r²SCAN+rVV10 gives monoclinic ordered Sn0.25Ge0.75Se (P21/m) (remark: doubtful: it includes the strain energy of another functional's geometry) a formation energy of -0.2 eV per atom.

MACE-MPA-0 (machine-learned potential) gives Ni2PI (Pmn21) a formation energy of -0.2 eV per atom.

DFT-LDA gives rhombohedral In2GaAlS6 (R3) (remark: doubtful: it includes the strain energy of another functional's geometry) a formation energy of -0.9 eV per atom.

DFT (PBEsol) predicts that orthorhombic Y2Mn2AlSb (Amm2) has a formation energy of -0.3 eV per atom.